First-principles data

The etch step (*Ge)GeCl3 → *GeCl + GeCl2(g) (GeCl2 leaving; once the site has reacted with 2 HCl) on (2×1) Ge(100) with one hydrogen atom chemisorbed on each atom of the surface dimers (1.28 nm² cell) was studied in HSE06-D3(BJ)//r²SCAN+rVV10 with a ωB97M-V cluster correction (remark: r2SCAN+rVV10 missed its lab check on barriers; may include the relief of strain in an etched pit), where its activation energy of the reverse reaction starting from the adsorbed products equals 0.36 eV. an O-vacancy defect near the HfO₂(100) (orthorhombic)/SiO₂ (amorphous) interface (1.8 Å into the orthorhombic HfO2 from interface 1, total charge 0, reaction: the O vacancy + H2 → 2 H on its cations) was studied in RPBE (remark: one path at one site in one model; an end point may not be fully relaxed; more than one step, with one saddle converged; the path dips below its end; not checked against measurements), where its reverse barrier equals 1.44 eV.